First-principles data

formula & space group & case & method & result \\
\hline
Hf₂TlC & P6₃/mmc & - & r2SCAN & enthalpy of formation -0.7 eV atom⁻¹ \\
Ba₃Ti₃O₈ & P-1 & - & r²SCAN+U & enthalpy of formation -3.2 eV atom⁻¹ \\
W₃N & R-3c & - & r2SCAN & net magnetization 0.0 μB/atom \\
MnNi₂Ge₃ & Pnma & (120)-oriented surface & r2SCAN & surface energy 1.2 J/m2 \\